First-principles data

Calculations on Y6Al2BC (Fm-3m) (spin-orbit: if heavy) with r²SCAN yield a logarithmic moment ω_log of the Eliashberg spectral function at the r2SCAN level, after any spin-orbit correction of 16.0 meV, a r2SCAN London penetration depth λL in the clean limit, including any SOC correction of 130 nm, a ξ_clean (r²SCAN, incl. spin-orbit coupling correction, if any) of 88 nm, a spread of the SC gap Δ(k) over the FS (r2SCAN, incl. any SOC correction) of 58 % and an electron–phonon coupling constant times mean square phonon energy (r2SCAN, including any spin–orbit correction) of 444 meV². With r2SCAN+rVV10, we obtain for tetragonal LiIn3As2Se2(001) surface (#115) an E_vac − E_VBM of 4.74 eV. Calculations on tetragonal Co7Ni8Ga (#123) with r²SCAN yield a K0 of 209 GPa. Calculations on zircon (ZrSiO4) (temperature: 300) with r²SCAN yield a maximum directional lattice thermal conductivity at 300 K from the Boltzmann transport equation with r2SCAN of 24.18 W/(m K), a direction-averaged phonon thermal conductivity of the isotopically pure crystal at 300 K from the Boltzmann transport equation with r2SCAN of 21.96 W/(m K), a relative weight of four-phonon processes in the scattering of heat-conducting phonons at 300 K (r2SCAN Boltzmann transport) of 4.0 %, a thermal-conductivity-weighted median phonon mean free path at 300 K from r2SCAN BTE calculations of 54.3 nm, a phononic thermal conductivity κph parallel to the crystallographic a axis at 300 K from the BTE at the r2SCAN level of 20.22 W/(m K) and a lattice thermal conductivity along the b axis at 300 K (BTE, r2SCAN) of 20.22 W/(m K). As measured, it has a thermal conductivity of 0.0401 W/(cm K) (zircon, single crystal, in the basal plane, 318.7 K, natural crystal with some impurity). With r2SCAN+rVV10, we obtain for γ-NaAsSe2 a D_calc of 4.16 g/cm³, a formation energy with respect to competing phases of -32 meV per atom and an atomisation energy per atom of 3.04 eV/atom. With r2SCAN+U, we obtain for tetragonal MnCrVO6 (#113) a formation energy of -2.15 eV/atom. With HSE06, we obtain for orthorhombic CoBiSb2 (#71) a theoretical direct band gap of 0.24 eV. Calculations on AgSiTe3 (P-31m) with r2SCAN+D4 yield a formation energy of 0.00 eV/atom. With r2SCAN+U, we obtain for wolframite-type FeMoO4 (P2/c) (remark: the magnetic order is undecided) a magnetization M of 0.67 Bohr magnetons per atom. Calculations on rhombohedral LiCuO2 (#166) with r2SCAN+U+rVV10 yield a formation energy of -1.26 eV/atom. Calculations on trigonal SrCaMg4BiSb3 (#156) with r²SCAN yield a formation energy of -0.87 eV/atom. With r²SCAN, we obtain for monoclinic ScTi2N3 (#12) a modulus of rigidity (G) of 192 GPa and a Young's modulus of 464 GPa. Calculations on Al2SnO4 (Ama2) (temperature: 300) with Boltzmann equation in PET-MAD, on a structure that the potential relaxed and DFT didn't yield a wave-like tunneling fraction of κL at 300 K from the Boltzmann transport equation with a machine learning potential of 6.18 %, a proportion of heat-carrying phonon scattering due to 4-phonon interactions at 300 K (Peierls-Boltzmann equation, machine-learning force field) of 10.4 %, a mean free path above which phonons carry half of the heat at 300 K (Boltzmann transport, machine-learned potential) of 21.3 nm, an aa component of the lattice thermal conductivity tensor at 300 K (phonon Boltzmann equation, ML interatomic potential) of 4.40 W/(m K), a MLIP-based phonon thermal conductivity in the b direction at 300 K from Boltzmann transport theory of 5.37 W/(m K) and a c-axis lattice thermal conductivity at 300 K from the Boltzmann transport equation with a machine-learned potential of 5.19 W/(m K). With r²SCAN, we obtain for monoclinic AlWO4 (#12) a direction-averaged CLTE at 300 K (full QHA with r2SCAN) of 4.0 ppm/K, a fraction of the positive contribution to thermal expansion canceled by modes with negative Grüneisen parameters at 300 K (r2SCAN) of 2 % and a κ_lat/α_linear (r2SCAN, 300 K) of 8.47 MW/m. With r²SCAN, we obtain for trigonal ZrCuPS (#156) a magnetization M of 0.00 Bohr magnetons per atom. With r²SCAN, we obtain for monoclinic HBO2 (#4) a D_calc of 2.62 g/cm³, a formation energy with respect to competing phases of 42 meV per atom and an atomisation energy per atom of 5.52 eV/atom. Experimentally, HBO2 (I, cubic, P-43n) has a density of 2.486 g/cm³.